Computed values

HISS predicts that a Na₂K₃I₅(010) slab (Immm) (13.7 Å thick) has a calculated smallest direct gap of 5.190 eV. HSE06+D3 gives a 2D sheet of boron monoselenide (P3̄m1) (3-layer) a calculated smallest direct gap of 3.934 eV and a hole mass (harmonic mean over directions) of 8.457 m_e. HISS gives a Hg₂Cd₃S₂Te₃(112̄0) slab (R3m) (8.8 Å thick) a calculated smallest direct gap of 2.088 eV. mTASK predicts that a 2D sheet of Mg₂SrI₆ (C2/m) (2-layer) has a calculated smallest direct gap of 5.977 eV.